First-principles data

According to GGA-PBE, Cs4TiSe4 (space group P-43m) (remark: doubtful: it includes the strain energy of another functional's geometry) has a formation energy from the elements of -1.22 eV atom⁻¹.

According to SCAN, the hafnium zirconium aluminum nitride HfZrAlN3 (space group P3m1) has an electronic density of states near the Fermi level (within about 0.2 eV) of 0.148 states/eV per atom.